First-principles data

Formula & Symmetry & System & Functional & Remark & Hole mass (harmonic mean over directions) [m_e] \\
\hline
scheelite-type NaLaW2O8 & I-4, #82 & +1% [001] uniaxial strain & DFT-PBE & doubtful & 2.583 \\
LaNbO4 & P-4m2 & - & revPBE & - & 6.702 \\
NaI & Pm-3m & - & DFT-PBE & - & 0.781 \\
hexagonal ordered Sn0.5Si0.5C & P63mc, #186 & +3% [1-100]/[0001] shear strain & revPBE & - & 0.519 \\